Simulation summary

Crystal	Symmetry	Functional	Result
orthorhombic FrLuMnSe$_3$	Cmcm, No. 63	r2SCAN+rVV10	E(VB) − E(VB−1) in the spin channel of the valence-band maximum 0.00 eV
trigonal BaMn$_2$FeH$_8$	P$\bar{3}$, No. 147	r2SCAN	average Bader charge of Ba 1.47 e; average Bader charge of Mn 1.15 e; average Bader charge of Fe 0.32 e; average Bader charge of H -0.51 e
tetragonal Ba$_2$CdZnAs$_2$F$_2$	P$\bar{4}$m2, No. 115	r2SCAN	basal-plane hole effective mass 0.36 m0
orthorhombic Sr$_3$Au$_8$Sn$_3$	Pnnm, No. 58	r2SCAN	ε$_2$^inter(3 eV) 9.7; ε$_2$^inter(5 eV) 5.1
MnTeF2	R-3m	r2SCAN+U+rVV10	450 nm reflectance 50 %; 550 nm reflectance 29 %; 633 nm reflectance 63 %; 650 nm reflectance 65 %
KTlPbSe2	C2/m	r2SCAN+rVV10	energy separation between the two highest valence bands 0.03 eV
monoclinic BaGa$_2$O$_4$	Cc, No. 9	r2SCAN	C44 37.0 GPa; C55 40.8 GPa; C66 23.4 GPa; C15 -12.1 GPa; C25 -5.6 GPa; C35 -8.9 GPa
rhombohedral ScTiN$_2$	R$\bar{3}$m, No. 166	r2SCAN	color coordinate L* 51; redness (a*) 5; b* value 1; C* (CIELAB color) 5